DFT results

Formula & System & Method & Remark & Result \\
\hline
Ga dangling bond with three N back-bonds and added CH3 near the Si3N4 interface on the polar faces of GaN & 0.6 Å into the GaN from interface 1, the Ga face, (0001), of GaN against Si3N4 & HISS & one site in one model; a metastable level in HSE06; the glass itself may hold the carrier; a lower structure may be missing; the carrier is trapped on other atoms nearby; its depth differs with its charge; the same calculation in HSE06 missed its lab check & Fermi level position above the GaN VBM where the stable charge state changes between +1 and 0 0.83 eV \\
gallium on the silicon site near the interface of SiO2 on polar-face GaN & 2.0 Å into the amorphous SiO2 from interface 1, the Ga face, (0001), of GaN against SiO2, at a site bonded to 4 O & hybrid DFT (HSE06) & one site in one model; involves a charge at which the stack's own anions bond to each other; this method missed its lab check & Fermi level position above the GaN VBM where the stable charge state changes between +1 and 0 0.47 eV; conduction band minimum of GaN minus the (+1/0) charge transition level 2.74 eV; (+1/0) charge transition level above the VBM of amorphous SiO2 1.52 eV; (+1/0) charge transition level below the CBM of amorphous SiO2 5.95 eV \\
an N vacancy near the interface of Al2SiO5 on GaN(0001) & 1.5 Å into the GaN from interface 1, the Ga face, (0001), of GaN against Al2SiO5, at a site bonded to 4 Ga & hybrid DFT (HSE06) & one site in one model; one charge is only metastable; a charge may be bound only by the small cell; this method missed its lab check & Fermi level position above the GaN VBM where the stable charge state changes between -1 and -2 4.36 eV; conduction band minimum of GaN minus the (-1/-2) charge transition level -1.15 eV; (-1/-2) charge transition level above the VBM of amorphous Al2SiO5 5.14 eV; (-1/-2) charge transition level below the CBM of amorphous Al2SiO5 0.58 eV; Fermi level position above the GaN VBM where the stable charge state changes between -2 and -3 4.41 eV; conduction band minimum of GaN minus the (-2/-3) charge transition level -1.20 eV \\
a Ga vacancy near the interface of HfO2 on GaN(0001) & 3.5 Å into the GaN from interface 1, the Ga face, (0001), of GaN against HfO2, at a site bonded to 4 N & TASK & one site in one model; the defect moves or rebonds away from this site; includes a wider rearrangement of the stack; the same calculation in HSE06 missed its lab check & Fermi level position above the GaN VBM where the stable charge state changes between +3 and +2 0.83 eV; Fermi level position above the GaN VBM where the stable charge state changes between +2 and -2 1.05 eV \\